First-principles data

1. cation-codoped polar orthorhombic ZrO2 containing Al (12.5% of cation sites) and Nb (12.5% of cation sites), zero pressure, single Zr24Al4Nb4O64 SQS realization, lowest switching path found with all atoms free to move independently, 32 f.u.: r²SCAN+rVV10 (remark: not checked against measurements) energy barrier for polarization reversal 6.1 meV per formula unit
2. amorphous WO3 surface bearing 4.1 OH groups per square nanometer, a model of the native oxide on W metal, reaction Ru(tmm)(CO)3 → Ru(tmm)(CO)2* + CO (Ru(tmm)(CO)3 = tricarbonyl(trimethylenemethane)ruthenium) at a full inhibitor layer of butylphosphonic acid (bound by BuPO3H2 + OH* → PC4H10O3* + H2O; 1.4 per nm²), 1.46 nm² supercell: optB88-vdW//r²SCAN+rVV10 (remark: not checked against measurements; an unconfirmed saddle; one patch of a glass that a learned potential made) transition-state level, with the zero of energy at the separated reactants 0.72 eV, E_a from the adsorbed state 1.68 eV, ΔE_TS, inhibited minus uninhibited surface, each at its best site -0.02 eV
3. bare, unpassivated NiSi(010) (space group No. 62, Pnma setting, b shortest), C atom (in C3H5O; bonded to 2 H and 2 C) of reacted EtCOOH (split into C3H5O (on Ni and Si) and OH (on Si)), surface coverage 0.89 nm⁻²: r²SCAN ΔSCF on r²SCAN+rVV10 geometries (remark: not checked against measurements; the thin slab distorts; the surface is metastable, as it has a lower form; other products may be lower) core-level C 1s binding-energy shift (relative to C bonded to 2 H and 2 C in gaseous EtCOOH, after adding the adsorbate-free surface's work function) -2.39 eV, initial-state part of the C 1s shift (relative to C bonded to 2 H and 2 C in gaseous EtCOOH, after adding the adsorbate-free surface's work function) 0.00 eV, final-state (screening) part of the C 1s shift (relative to C bonded to 2 H and 2 C in gaseous EtCOOH, after adding the adsorbate-free surface's work function) -2.39 eV
4. hydroxylated α-cristobalite SiO2(101) with 4.9 single silanols per nm², reaction O-H* + O-AlCl2* → (O)2AlCl* + HCl (later ligand exchange; following O-H* + AlCl3 → O-AlCl2* + HCl; the grafted Al is bonded to one O and one OH of the surface), 1.63 nm² surface cell: transition-state theory on r²SCAN+rVV10 (remark: this method missed its lab check on barriers; a lower path may exist; the products lie above the transition state) log10 k (k in s⁻¹) at 100 °C -2.7, log10 k (k in s⁻¹) at 200 °C 0.7, log10 k (k in s⁻¹) at 300 °C 2.9, log10 k (k in s⁻¹) at 400 °C 4.5